Q: What does r²SCAN give for hexagonal AlN (layered, sheets fixed flat) with an average Y cation-site occupancy of 8.33% and the dopants in successively filled adjacent layers perpendicular to c (Al44Y4N48 cell at its equilibrium lattice parameters) (remark: not checked against measurements)?
A: The lattice constant a is 3.362 Å and the lattice constant c is 4.235 Å.

Q: What does r2SCAN+rVV10//rev-vdW-DF2 give for RhF6 adsorbed on Si-terminated RhSi(011) (MnP type, axes b < a < c) carrying 7.6 preadsorbed Cl per nm² (surface cell area 1.58 nm²) (remark: the same calculation in rev-vdW-DF2 missed its lab check on clean surfaces; the layer rearranges into a higher form than its reference, and a lower one may exist; an adsorbed state may be short-lived; it may split as it lands)?
A: The adsorption energy (negative if bound) is -4.99 eV and the change in adsorption energy from the clean surface (positive if weaker) is 1.88 eV.

Task: estimate the r²SCAN result for an In atom (bonded to 5 O; 3.71 Å from the defect) at two interstitial H from a split H2 (charge 0; as one H on metal and a hydroxyl; the metals nearest to either H are Zn at 1.6 Å, Ga at 2.5 Å, Zn at 2.5 Å, Ga at 3.2 Å and In at 3.7 Å) in InGaZnO4 in a low-density amorphous state at 4.75 g/cm³ (remark: not checked against measurements; a learned potential made the glass; with the core hole its sign may differ).
Answer: initial-state In 1s binding-energy shift (relative to its element's mean in the defect-free film) -0.31 eV and initial-state In 1s binding-energy shift (relative to the same atom without the defect) 0.12 eV

Task: estimate the optB88-vdW//rev-vdW-DF2 result for AlH(CH3)(ads) → Al(CH3)(ads) + H(ads) on Al-terminated NiAl(100) (remark: the same calculation in rev-vdW-DF2 missed its lab check).
Answer: activation barrier from the adsorbed reactant 0.37 eV

Q: What does r2SCAN with semicore states give for an O atom (bonded to 2 In and 1 Ga at 1.89 to 2.11 Å) in amorphous indium-gallium oxide (3:1 In:Ga) (defect-free, melt-quenched sample 8) (remark: such values missed their lab check; a learned potential made the glass)?
A: The quadrupole coupling C_Q of ¹⁷O is 4.25 MHz.

Q: What does HSE06 on r2SCAN geometries give for an O atom (bonded to 1 Ga and 3 Zn; 3.86 Å from the defect) at an O vacancy (charge +2; the missing O was bonded to 4 Zn; nearest metals Zn at 2.2 Å, Zn at 2.6 Å, Zn at 2.8 Å, Ga at 3.1 Å and Zn at 3.3 Å) in amorphous Ga-Zn oxide (Ga:Zn = 1:2) (remark: such values missed their lab check; a learned potential made the glass; includes a lasting rearrangement of the glass)?
A: The quadrupole coupling C_Q of ¹⁷O is 2.38 MHz.

Task: estimate the HSE06 ΔSCF on r2SCAN geometries result for Si on Al's site next to Zr on Al's site in alpha-Al2O3 (R-3c) (charge -2, atom: Zr with 6 O at 1.99 to 2.25 Å, part of the defect) (remark: such values missed their lab check, which had only other elements; less sure, as charge may have moved towards the hole).
Answer: core-level Zr 3d binding-energy shift (relative to Zr on Al's site at charge +1) -3.44 eV

Task: estimate the RPBE//rev-vdW-DF2 result for the reaction Ir(CH2CHCHCH2)(Cp)* → Ir(Cp)* + CH2CHCHCH2* on Ir(100) (remark: this method puts whole depositions too far uphill).
Answer: reaction energy (each species adsorbed separately) -3.98 eV